Crystal  Space group  Case  Method  Remark  Result
α-cristobalite SiO2 (101) with silanol number αOH = 4.9 nm⁻² (single silanols)  -  C atom (in a molecule with no bond to the surface; bonded to 2 H, N and C; one of 4 alike) of intact adsorbed SiH2(NEt2)2, surface concentration Γ = 0.61 nm⁻²  HSE06 ΔSCF on r²SCAN+rVV10 geometries  not checked against measurements  core-level C 1s binding-energy shift (relative to C bonded to 2 H, N and C in gaseous SiH2(NEt2)2) 0.46 eV
clean Rh(111)  -  C atom (in C4H13NSi2; bonded to 3 H and Si; one of 4 alike) of reacted SiMe3(NHSiMe3) (split into C4H13NSi2 (on Rh) and 2 × CH3 (on Rh)), surface concentration Γ = 1.01 nm⁻²  PBEsol ΔSCF on r²SCAN+rVV10 geometries  not checked against measurements; other products may be lower; the hole is probably overscreened in this small cell  core-level C 1s binding-energy shift (relative to C bonded to 3 H and Si in gaseous SiMe3(NHSiMe3), after adding the adsorbate-free surface's work function) -0.17 eV
bare non-crystalline InGaZnO4  -  C atom (bonded to 2 H and C, and to Ga of the surface) of intact adsorbed C2H4, surface concentration Γ = 0.86 nm⁻²  r²SCAN ΔSCF on r²SCAN+rVV10 geometries  not checked against measurements; one small patch, and a learned potential made the glass; a bond of the surface opens  BE(C 1s) − BE(C 1s, C bonded to 2 H and C in C2H4 gas) -1.33 eV; initial-state contribution to the C 1s core-level shift relative to C bonded to 2 H and C in gas-phase C2H4 0.54 eV; core-hole screening contribution to the C 1s binding energy shift with respect to C bound to 2 H and another C in gaseous C2H4 -1.87 eV
hydroxylated m-ZrO2(-111) slab with 4.5 bridge-bonded OH per nm² of surface  -  C atom (in CH3O3S; bonded to 3 H and S) of reacted MeSO3H (split into CH3O3S (on Zr) and H (on O)), surface concentration Γ = 0.75 nm⁻²  r²SCAN ΔSCF on r²SCAN+rVV10 geometries  not checked against measurements; other products may be lower  C 1s core-electron binding energy shift (ΔCEBE) from C attached to 3 H and one S in gaseous MsOH -1.01 eV; initial-state part of the C 1s shift (relative to C bonded to 3 H and S in gaseous MeSO3H) 0.12 eV; final-state (screening) part of the C 1s shift (relative to C bonded to 3 H and S in gaseous MeSO3H) -1.13 eV
4H-carborundum  -  Nb incorporated on the Si sublattice, 4H polytype, charge +1, on the Si site with 4 C at 1.88 to 1.89 Å, atom: C with 3 Si at 1.88 to 1.89 Å and 1 Nb at 2.02 Å, 2.0 Å from the defect  r²SCAN ΔSCF  such values missed their lab check  C 1s BE shift referenced to the same crystallographic site in the pristine host 0.27 eV; ΔEB(C 1s) relative to the perfect-crystal C site average 0.25 eV; initial-state component of the carbon 1s XPS chemical shift, referenced to the same crystallographic site in the defect-free host 0.50 eV; final-state term of the C 1s CLS (referenced to the equivalent site in the defect-free bulk) -0.23 eV
SiO2/4H-SiC (polar faces, model 4)  -  C atom (bonded to 3 Si at 1.79 to 1.80 Å; 2.0 Å from the defect's centre; 5.9 Å into the 4H-SiC from the interface at the C face (000-1) of 4H-SiC) at a Si vacancy (charge -2; spin moment 2 μB; 3.9 Å into the 4H-SiC from the interface at the C face (000-1) of 4H-SiC) in a stack  PBEsol ΔSCF on HSE06 geometries  atoms' shifts narrowly missed their lab check; one small model of the interface; the mean of any spin-split line  shift in the carbon 1s core-electron binding energy from its mean inside the pristine 4H-SiC -2.31 eV
clean Cu(111)  -  C atom (bonded to 3 H and C; one of 2 alike) of intact adsorbed acetone, surface concentration Γ = 1.14 nm⁻²  RPBE ΔSCF on r²SCAN+rVV10 geometries  not checked against measurements  core-level C 1s binding-energy shift (relative to C bonded to 3 H and C in gaseous acetone, after adding the adsorbate-free surface's work function) -1.26 eV
clean Ir(111)  -  C atom (bonded to O and S, and to Ir of the surface) of intact adsorbed COS, surface concentration Γ = 0.98 nm⁻²  RPBE ΔSCF on r²SCAN+rVV10 geometries  not checked against measurements; at best metastable, as a reacted form is lower  XPS chemical shift of C 1s vs. C bonded to O and S in the free COS molecule, corrected by adding the adsorbate-free surface's work function -3.41 eV
clean RuAl(110)  -  C atom (bonded to 3 H and C) of intact adsorbed EtCOOH, surface concentration Γ = 1.00 nm⁻²  PBEsol ΔSCF on r²SCAN+rVV10 geometries  not checked against measurements  C 1s core-level shift vs. C bonded to 3 H and C in gaseous propanoic acid (adsorbate-free surface work function added) -1.56 eV
Ru(0001), with a full layer of H in fcc hollows  -  C atom (in C2H2F3O2; bonded to 3 F and C) of reacted CF3COOH (turned into C2H2F3O2 (with H from the slab, on Ru)), coverage 0.99 per nm²  r²SCAN ΔSCF on r²SCAN+rVV10 geometries  not checked against measurements; other products may be lower  C 1s binding energy shift with respect to C bound to 3 F and another C in gaseous CF3COOH (adsorbate-free surface's work function added) -2.15 eV; C 1s BE shift due to initial-state effects (reference: C attached to 3 F and one other C in an isolated CF3COOH molecule, after addition of the work function of the surface without adsorbate) -0.31 eV; final-state contribution to the C 1s core-level shift relative to C bonded to 3 F and C in gas-phase CF3COOH after adding the work function of the adsorbate-free surface -1.84 eV
bare Mo(110)  -  C atom (in C8H10O2Ru; bonded to O and Ru, and to 3 Mo of the surface; one of 2 alike) of the adsorbed product of the step Ru(dmbd)(CO)3 → Ru(dmbd)(CO)2* + CO* (dmbd = 2,3-dimethylbutadiene), coverage 0.89 per nm²  r²SCAN ΔSCF on r²SCAN+rVV10 geometries  not checked against measurements; the product may have lower forms  chemical shift ΔEb of the C 1s photoelectron line, aligned to vacuum by adding the pre-adsorption work function and referred to C attached to O and Ru in gas-phase Ru(dmbd)(CO)3 -3.84 eV; initial-state part of the C 1s shift (relative to C bonded to O and Ru in gaseous Ru(dmbd)(CO)3, after adding the adsorbate-free surface's work function) -0.33 eV; final-state (screening) part of the C 1s shift (relative to C bonded to O and Ru in gaseous Ru(dmbd)(CO)3, after adding the adsorbate-free surface's work function) -3.51 eV
C  Fd-3m  Li on C's site, charge -3, atom: C with 3 C at 1.48 Å and 1 Li at 1.73 Å, 1.7 Å from the defect  PBEsol ΔSCF on r²SCAN geometries  such values missed their lab check  change in carbon 1s binding energy from its perfect-crystal value -5.71 eV
β-Si3N4(0001) with 6.0 F and 6.0 NH per nm²  -  C atom (in C4H10AlO; bonded to 3 H and Al) of reacted AlMe2(OiPr) (split into C4H10AlFO (with F from the slab, on F) and CH3 (on Si)), coverage 0.67 per nm²  HSE06 ΔSCF on r²SCAN+rVV10 geometries  not checked against measurements; other products may be lower  C 1s binding energy shift relative to C bonded to 3 H and Al in gas-phase AlMe2(OiPr) -0.77 eV
clean monoclinic HfO2(-111) surface  -  C atom (in C2H3O2; bonded to 2 O and C) of reacted acetic acid (split into C2H3O2 (on Hf) and H (on O)), surface concentration Γ = 0.76 nm⁻²  HSE06 ΔSCF on r²SCAN+rVV10 geometries  not checked against measurements; other products may be lower; less sure, as electrons probably drifted into a level that the hole pulls down  BE(C 1s) − BE(C 1s, C bonded to 2 O and C in AcOH gas) -1.17 eV
clean W(110)  -  C atom (in C3H9Si; bonded to 3 H and Si, and to W of the surface; one of 2 alike) of reacted SiHMe3 (split into C3H9Si (on W) and H (on W)), surface concentration Γ = 0.88 nm⁻²  r²SCAN ΔSCF on r²SCAN+rVV10 geometries  not checked against measurements; other products may be lower  core-level C 1s binding-energy shift (relative to C bonded to 3 H and Si in gaseous SiHMe3, after adding the adsorbate-free surface's work function) -1.15 eV; initial-state part of the C 1s shift (relative to C bonded to 3 H and Si in gaseous SiHMe3, after adding the adsorbate-free surface's work function) 1.78 eV; final-state (screening) part of the C 1s shift (relative to C bonded to 3 H and Si in gaseous SiHMe3, after adding the adsorbate-free surface's work function) -2.93 eV
hydroxylated α-Al2O3(0001) surface with 15.3 bridging OH groups per nm²  -  C atom (in C3H7AlO; bonded to 3 H and C; one of 2 alike) of the adsorbed product of the step O-H* + O-AlMe(OiPr)* → (O)2Al(OiPr)* + CH4 (earlier: AlMe2(OiPr) monomer binds at O-H and loses Me as CH4), surface concentration Γ = 0.73 nm⁻²  r²SCAN ΔSCF on r²SCAN+rVV10 geometries  not checked against measurements; the product may have lower forms  C 1s BE shift from gas-phase Al(CH3)2(OiPr) (reference atom: C bonded to 3 H and C) -1.11 eV; initial-state part of the C 1s shift (relative to C bonded to 3 H and C in gaseous AlMe2(OiPr)) -0.52 eV; final-state (screening) part of the C 1s shift (relative to C bonded to 3 H and C in gaseous AlMe2(OiPr)) -0.59 eV
bare TiN(100)  -  C atom (in C3H5O2; bonded to 3 H and C) of reacted EtCOOH (split into C3H5O2 (on Ti) and H (on Ti)), coverage 0.86 per nm²  r²SCAN ΔSCF on r²SCAN+rVV10 geometries  not checked against measurements; other products may be lower; the hole is probably overscreened in this small cell; a charge-transfer final state, so the main line may lie higher  C 1s core-level shift vs. C bonded to 3 H and C in gaseous propanoic acid (adsorbate-free surface work function added) -1.97 eV; final-state (screening) part of the C 1s shift (relative to C bonded to 3 H and C in gaseous EtCOOH, after adding the adsorbate-free surface's work function) -1.14 eV
hydrogen-passivated Si(100)-2×1 surface with a single H on every dimer atom  -  C atom (in C3H6O2; bonded to 2 O and C, and to Si of the surface) of reacted EtCOOH (inserted into a surface Si-Si bond), surface concentration Γ = 0.85 nm⁻²  HSE06 ΔSCF on r²SCAN+rVV10 geometries  not checked against measurements; other products may be lower  core-level C 1s binding-energy shift (relative to C bonded to 2 O and C in gaseous EtCOOH) -3.28 eV
bare MgO(100)  -  C atom (bonded to H, 2 C and Zr; one of 5 alike) of intact adsorbed ZrCp(NMe2)3, coverage 0.71 per nm²  PBEsol ΔSCF on r²SCAN+rVV10 geometries  not checked against measurements; a bond of the surface opens  core-level C 1s binding-energy shift (relative to C bonded to H, 2 C and Zr in gaseous ZrCp(NMe2)3) -0.85 eV